Within r²SCAN, Hf$_{2}$Ti$_{3}$C$_{4}$ [C2/m] is found to have a shear modulus of 153 GPa and a Young's modulus of 366 GPa. VAu$_{7}$ [Fm$\bar{3}$m] was studied in r2SCAN+rVV10, where its shear modulus equals 27 GPa and its Young's modulus equals 77 GPa. Within GGA-PBEsol, CaNiBN [P4/nmm] is found to have a shear modulus of 80 GPa and a Young's modulus of 201 GPa. Within r²SCAN, LaIr$_{2}$P [Cmcm] is found to have a shear modulus of 79 GPa and a Young's modulus of 206 GPa. Rh$_{2}$SnBi [P$\bar{6}$m2] was studied in r²SCAN, where its shear modulus equals 52 GPa and its Young's modulus equals 139 GPa. orthorhombic Ti3ZnB4 [Pmmm, #47] was studied in r²SCAN, where its shear modulus equals 184 GPa and its Young's modulus equals 423 GPa. HfIrGa [P$\bar{6}$2m] was studied in r²SCAN, where its shear modulus equals 82 GPa and its Young's modulus equals 215 GPa. Within r²SCAN, NaPO3 [P-1] is found to have a shear modulus of 28 GPa and a Young's modulus of 70 GPa. Na2Mn3O7 [P-1] was studied in r2SCAN+U, where its shear modulus equals 34 GPa and its Young's modulus equals 90 GPa. Ba$_{5}$Nb$_{5}$O$_{17}$ [Immm] was studied in GGA-PBEsol, where its shear modulus equals 62 GPa and its Young's modulus equals 155 GPa. Within r2SCAN+U, Cu$_{2}$MgO$_{3}$ [Pmmn] is found to have a shear modulus of 70 GPa and a Young's modulus of 174 GPa. Within GGA-PBEsol, La$_{2}$Pd$_{6}$P$_{3}$ [P$\bar{6}$2m] is found to have a shear modulus of 53 GPa and a Young's modulus of 141 GPa. Within r²SCAN, Heusler ScNi$_{2}$Ga is found to have a shear modulus of 56 GPa and a Young's modulus of 150 GPa. Within r²SCAN, Ti$_{8}$SnSi$_{7}$ [P$\bar{1}$] is found to have a shear modulus of 91 GPa and a Young's modulus of 227 GPa. ScZrP$_{2}$ [R$\bar{3}$m] was studied in r²SCAN, where its shear modulus equals 77 GPa and its Young's modulus equals 192 GPa. CaCo$_{2}$P$_{2}$ [I4/mmm] was studied in r²SCAN, where its shear modulus equals 87 GPa and its Young's modulus equals 203 GPa. SrAgP [P63/mmc] was studied in r²SCAN, where its shear modulus equals 40 GPa and its Young's modulus equals 98 GPa. Within r²SCAN, LaCu$_{4}$AsP$_{2}$ [P4/nmm] is found to have a shear modulus of 57 GPa and a Young's modulus of 146 GPa. Within r2SCAN+rVV10, CuSn$_{3}$Ge$_{8}$Te$_{12}$ [Cm] is found to have a shear modulus of 19 GPa and a Young's modulus of 48 GPa. BaCa$_{2}$Pd [Cmcm] was studied in r2SCAN+rVV10, where its shear modulus equals 11 GPa and its Young's modulus equals 27 GPa. Within r²SCAN, Sc$_{2}$ZnN [P6$_{3}$/mmc] is found to have a shear modulus of 54 GPa and a Young's modulus of 138 GPa. Ca$_{2}$Pt$_{2}$In [C2/c] was studied in r2SCAN+rVV10, where its shear modulus equals 33 GPa and its Young's modulus equals 86 GPa. Sr$_{6}$Ga$_{3}$O [Cmc2$_{1}$] was studied in r²SCAN, where its shear modulus equals 9 GPa and its Young's modulus equals 25 GPa. Within r²SCAN, GdNi$_{3}$AlB [P6/mmm] is found to have a shear modulus of 69 GPa and a Young's modulus of 180 GPa.